Computed values

vdW-DF-C09 predicts that δ-WN [P-6m2] (remark: doubtful: it includes the strain energy of another functional's geometry) has a formation enthalpy of -0.56 eV per atom. Experimentally, it has a formation enthalpy of -24.5 kJ/mol (δ, WC-type, 298 K). PBE+D3(BJ) gives Sn2ZnO3 [P21/m] a formation enthalpy of -1.23 eV per atom. PBE+D3(BJ) gives a sheet of NbWS4 [Cm] (1 layer) a formation enthalpy of -0.96 eV per atom. PBE+D3(BJ) predicts that Bi₃SbO₄Br₄ [I4mm] has a formation enthalpy of -1.29 eV per atom. DFT-LDA gives In₅GaP₆ [Pm] a formation enthalpy of -0.24 eV per atom. r2SCAN meta-GGA predicts that WCr₂P₃ [P6̄m2] has a formation enthalpy of -0.40 eV per atom. LAK predicts that ordered In₀.₈Al₀.₂P₀.₂As₀.₈ [Imm2] (remark: doubtful: it includes the strain energy of another functional's geometry) has a formation enthalpy of -0.46 eV per atom. DFT (PBEsol) gives Te₅Se [P1] a formation enthalpy of 0.00 eV per atom. r2SCAN meta-GGA gives Pd₆SiGe₂ [P6̄] (remark: doubtful: it includes the strain energy of another functional's geometry) a formation enthalpy of -0.57 eV per atom. r2SCAN meta-GGA predicts that 3C-AlN (remark: doubtful: it includes the strain energy of another functional's geometry) has a formation enthalpy of -1.61 eV per atom. In the lab, AlN (wurtzite, P63mc) shows a formation enthalpy of -318.4 kJ/mol (300 K). DFT (PBEsol) predicts that ScAl₂InO₆ [R3] has a formation enthalpy of -2.86 eV per atom. PET-MAD-S 1.6+D3(BJ) (machine-learned potential) gives Bi2Sb2STe2Se3 [Cm] a formation enthalpy of -0.33 eV per atom. DFT (PBEsol) gives YLuO₃ [R3c] (remark: doubtful) a formation enthalpy of -3.59 eV per atom. MACE-MPA-0 (machine-learned potential) predicts that Tl3GaAl4 [R-3m] has a formation enthalpy of 0.27 eV per atom. DFT (PBE) gives Ba₂SrTi₃O₉ [Amm2] (remark: doubtful: it includes the strain energy of another functional's geometry) a formation enthalpy of -3.09 eV per atom. DFT (PBE) predicts that ordered Ta₁.₅Nb₀.₅O₅ [Pm] (remark: doubtful: it includes the strain energy of another functional's geometry) has a formation enthalpy of -2.84 eV per atom. PET-OMat-S (machine-learned potential) gives CuIr₃ [Pm3̄m] a formation enthalpy of 0.23 eV per atom. r2SCAN meta-GGA gives ordered Sc₀.₇₅Al₀.₂₅N [R3̄m] a formation enthalpy of -1.95 eV per atom. r2SCAN meta-GGA gives KSn₂AsBr₂ [P6̄m2] a formation enthalpy of -0.83 eV per atom. DFT (PBEsol) predicts that Be4La2YScO10 [P1] has a formation enthalpy of -3.16 eV per atom. DFT (PBE) gives ordered ZrGe₀.₅Si₁.₅N₄ [Pm] a formation enthalpy of -0.93 eV per atom. r2SCAN meta-GGA gives Ge3SiO8 [C2] a formation enthalpy of -2.08 eV per atom. r2SCAN meta-GGA gives Li₂SnF₆ [P3̄1m] a formation enthalpy of -2.99 eV per atom. DFT (PBEsol) predicts that CuZn [R-3m] has a formation enthalpy of -0.07 eV per atom. When CuZn (Pm-3m) is measured, the formation enthalpy is -23 kJ/mol. DFT (PBE) predicts that Zr₃SnC₄ [P4̄3m] has a formation enthalpy of 0.04 eV per atom. r2SCAN meta-GGA gives LuIn₃Al₄O₁₂ [R3] a formation enthalpy of -2.82 eV per atom. r2SCAN meta-GGA predicts that wolframite-type ScTaO₄ [P2/c] has a formation enthalpy of -3.51 eV per atom. PET-OMat-S (machine-learned potential) gives ordered Cd₀.₅Mg₀.₂₅Zn₀.₂₅Se₀.₃₇₅Te₀.₆₂₅ [Pm] a formation enthalpy of -0.63 eV per atom. DFT (PBEsol) gives VIr3 [Pm-3m] a formation enthalpy of -0.49 eV per atom. DFT-LDA gives FeNiB₂ [Pmn2₁] a formation enthalpy of -0.46 eV per atom. DFT (PBE) gives ordered In₀.₅Ga₀.₃Al₀.₂As [Pm] a formation enthalpy of -0.30 eV per atom. MACE-MPA-0 (machine-learned potential) predicts that HfNb₅N₆ [P6̄m2] has a formation enthalpy of -1.22 eV per atom.